Calculated properties

| Compound | Symmetry | System | Functional | Result | lab value |
|---|---|---|---|---|---|
| R8 elemental silicon | R3̄ | - | GGA-PBE | lowest ω_opt(Γ) (< 0 if imaginary) 129.7 cm-1 | - |
| titanium orthosilicate | P2 | - | SevenNet-0 (machine-learned potential) | lowest ω_opt(Γ) (< 0 if imaginary) -97.67 cm-1 | - |
| PtPdSi | F-43m | +3% uniaxial strain along [001] | PET-MAD-S 1.6 (machine-learned potential) | lowest ω_opt(Γ) (< 0 if imaginary) 146.1 cm-1 | - |
| InGaAlN3 | Cm | - | GGA-PBE | lowest ω_opt(Γ) (< 0 if imaginary) 87.51 cm-1 | - |
| CuCoAl₂ | P4/mmm | +2.4% uniaxial deformation along [110], cell otherwise fixed | GGA-PBEsol | lowest ω_opt(Γ) (< 0 if imaginary) 143.1 cm-1 | - |
| Ti₂PbSrO₆ | Pmm2 | [001], [100] shear strain component = +1.5% | r²SCAN | lowest ω_opt(Γ) (< 0 if imaginary) 68.04 cm-1; average electronic part of the relative permittivity 5.792; directionally averaged long-wavelength refractive index 2.407 | Pb0.5Sr0.5TiO3 (alloy): refractive index = 2.27 (film, at 532 nm) |
| CuMgH₃F | Amm2 | - | PET-MAD-S 1.6 (machine-learned potential) | lowest ω_opt(Γ) (< 0 if imaginary) 119.6 cm-1 | - |
| aluminium oxide | R3m | - | GGA-PBE | lowest ω_opt(Γ) (< 0 if imaginary) 220.3 cm-1 | - |
| ordered AlSb₀.₂₅P₀.₇₅ | P4̄3m | -1% [001] uniaxial strain | MACE-MPA-0+D3(BJ) (machine-learned potential) | lowest ω_opt(Γ) (< 0 if imaginary) 96.57 cm-1 | - |
| rock-salt HfN | Fm-3m | +0.75% biaxial strain in the (001) plane | GGA-PBE | lowest ω_opt(Γ) (< 0 if imaginary) 457.7 cm-1 | - |
| Sn₂PdLi | Fm3̄m | fixed LiPdGa₂ cell | MACE-MPA-0 (machine-learned potential) | lowest ω_opt(Γ) (< 0 if imaginary) 180.4 cm-1 | - |
| wurtzite InP | P63mc | +4.5% uniaxial strain along [0001] | GGA-PBE | lowest ω_opt(Γ) (< 0 if imaginary) 55.75 cm-1 | - |
| In2O | Pn-3m | - | r²SCAN | lowest ω_opt(Γ) (< 0 if imaginary) -85.50 cm-1 | - |
| Mn2CoNi5 | Pmmm | - | PET-OMat-S (machine-learned potential) | lowest ω_opt(Γ) (< 0 if imaginary) 154.5 cm-1 | - |
| Sb₂Se₂Te | R3̄m | +3% (0001) biaxial strain | PBE+D3 | lowest ω_opt(Γ) (< 0 if imaginary) 45.93 cm-1 | - |
| ordered Mg₁.₅Cd₀.₅CoTe₃ | Pm | - | SevenNet-l3i5 (machine-learned potential) | lowest ω_opt(Γ) (< 0 if imaginary) 22.24 cm-1 | - |
| AgO | P42/mmc | +1.6% biaxial strain in the (001) plane | PET-OMAD-S (machine-learned potential) | lowest ω_opt(Γ) (< 0 if imaginary) 116.7 cm-1 | - |
| Si₅CGe₄ | Imm2 | - | MACE-MPA-0 (machine-learned potential) | lowest ω_opt(Γ) (< 0 if imaginary) 73.39 cm-1 | - |
| Al₃P₂As | P3m1 | - | PET-OMat-S (machine-learned potential) | lowest ω_opt(Γ) (< 0 if imaginary) 75.18 cm-1 | - |
| Al₂Ru | I4/mmm | under 15 GPa pressure | GGA-PBE | lowest ω_opt(Γ) (< 0 if imaginary) 289.6 cm-1 | - |
| cadmium(II) chloride | - | 2D form | PET-OMat-S (machine-learned potential) | lowest ω_opt(Γ) (< 0 if imaginary) 115.9 cm-1 | - |
| Pb₃V₁₀Si₃ | P6̄2m | - | SevenNet-0 (machine-learned potential) | lowest ω_opt(Γ) (< 0 if imaginary) -71.19 cm-1 | - |
| ordered KCaCl₂.₅Br₀.₅ | Cmmm | - | PET-MAD-S 1.6+D3(BJ) (machine-learned potential) | lowest ω_opt(Γ) (< 0 if imaginary) -73.95 cm-1 | - |
| ordered Hg₀.₂₅Zn₀.₇₅S | Pm | under 4.5 GPa pressure | GGA-PBEsol | lowest ω_opt(Γ) (< 0 if imaginary) 20.36 cm-1 | - |